Simulation summary

ordered Hf$_{0.25}$Zr$_{0.75}$Zn$_{2}$ (space group P3m1, No. 156), neutral Zn vacancy defect (site 1 of 4), calculated in a cell of 36 atoms by r2SCAN -> average nearest-neighbor outward relaxation at the defect site -0.042 Å, largest displacement of a host atom 0.069 Å
CrRu3 (space group Imm2), neutral Ru-on-Cr antisite, 36-atom cell by r2SCAN -> average nearest-neighbor outward relaxation at the defect site 0.020 Å, largest displacement of a host atom 0.031 Å
Ti$_{5}$Co$_{2}$ (space group C2/c, No. 15), neutral Co-on-Ti antisite defect (13-fold site), calculated in a cell of 28 atoms by r2SCAN -> average nearest-neighbor outward relaxation at the defect site -0.070 Å, largest displacement of a host atom 0.704 Å
Y$_{8}$Ge$_{3}$SbTe$_{4}$ (space group R-3m, No. 166), neutral Te-on-Ge antisite defect, calculated in a cell of 32 atoms by r2SCAN -> average nearest-neighbor outward relaxation at the defect site 0.165 Å, largest displacement of a host atom 0.175 Å
TlO$_{3}$Cl (space group R3m, No. 160), neutral Tl vacancy defect, calculated in a cell of 35 atoms by r2SCAN -> average nearest-neighbor outward relaxation at the defect site 0.268 Å, largest displacement of a host atom 0.520 Å
Ru2CoPtAl4 (space group Cmmm), neutral Pt-on-Ru antisite, 32-atom cell by r2SCAN -> average nearest-neighbor outward relaxation at the defect site 0.021 Å, largest displacement of a host atom 0.064 Å
ordered In$_{0.875}$Ga$_{0.125}$P$_{0.875}$Sb$_{0.125}$ (space group Cm, No. 8), neutral Sb-on-P antisite defect (site 5 of 7), calculated in a cell of 32 atoms by r2SCAN -> average nearest-neighbor outward relaxation at the defect site 0.168 Å, largest displacement of a host atom 0.209 Å
Mn5PtNi6 (space group Pmmm), neutral Ni vacancy (next to 8 Mn and 4 Ni), 24-atom cell by PBEsol -> average nearest-neighbor outward relaxation at the defect site -0.024 Å, largest displacement of a host atom 0.099 Å